Calculated properties

Hf2Mn3Fe in P63/mmc, hexagonal / DFT (r2SCAN) / density of states N(E) averaged over approximately E_F ± 0.4 eV: 0.810 states/eV per atom / spin polarization ratio near the Fermi energy: -39.53 % / maximum local spin moment: 3.271 μB
Cs4Au2AsSb in Amm2, orthorhombic / r²SCAN0 / theoretical widest band gap in the vicinity of the Fermi level: 2.387 eV / theoretical E_LUMO − E_HOMO: 2.387 eV